| Crystal | Space group | System | Theory | Result |
|---|---|---|---|---|
| ZnBi2O6 | P-31m, no. 162 | V_O^0, 27-atom simulation cell | DFT-PBEsol | electronic density of states near the Fermi level (within about 0.4 eV) 0.149 states/eV per atom |
| Ti3ZnO | Cmcm | neutral Zn vacancy, 30-atom cell | DFT-HSE06 | electronic density of states near the Fermi level (within about 0.4 eV) 0.477 states/eV per atom |
| Rh3Ni3Cu2Al8 | P4/mmm, no. 123 | Cu_Rh^0 (site 1 of 3), 32-atom simulation cell | DFT-r2SCAN | electronic density of states near the Fermi level (within about 0.4 eV) 0.332 states/eV per atom |
| SrFe12O19 | P63/mmc | neutral O vacancy (site 5 of 5), 64-atom cell | BEEF-vdW | electronic density of states near the Fermi level (within about 0.4 eV) 0.806 states/eV per atom; spin polarisation in the vicinity of the Fermi level -65.25 %; total spin magnetic moment of the cell 61.17 μB; maximum spin magnetic moment on a single atom 3.701 μB |